Computed values

crystal  method  remark  result
V3B2 on AlGaN2(000-1)  r2SCAN with HSE06 band edges  this method failed its lab check  electron barrier height 1.62 eV; hole barrier height 2.56 eV
VNi3 on O-terminated diamond(111)  r2SCAN with HSE06 band edges  this method failed its lab check  electron barrier height 3.39 eV; hole barrier height 1.91 eV
TiGe2(010) contact on SrCaSi(100)  r2SCAN+rVV10 with HSE06 band edges  this method failed a lab check: a barrier's change between two metals on one substrate  electron barrier height 0.07 eV; hole barrier height 0.78 eV
Y contact on InAlAs2(110)  r2SCAN with HSE06 band edges  this method failed a lab check: a barrier's change between two contacts on one III–V crystal; this method failed a lab check: a barrier's change between two nitrides or other such compounds on Si or Ge  electron barrier height 0.26 eV; hole barrier height 1.10 eV
amorphous Ca2Sm2O5 gate dielectric on GaN  r2SCAN with hybrid band edges  a learned potential made the glass; this method failed a lab check: barrier for electrons; 4f levels left out  CBO (Ca2Sm2O5 relative to GaN) 1.118 eV
ThO2(110)–CuZn(110) interface  r2SCAN+rVV10 with HSE06 band edges  -  electron barrier height 3.45 eV
LaOs2 contact on GaN(10-10)  r2SCAN with HSE06 band edges  this method failed its lab check  electron barrier height 0.78 eV; hole barrier height 2.38 eV
Sr(0001) contact on GeSe(001)  r2SCAN+rVV10 with HSE06 band edges  this method failed a lab check: a barrier's change between two metals on one substrate  electron barrier height 0.75 eV; hole barrier height 0.59 eV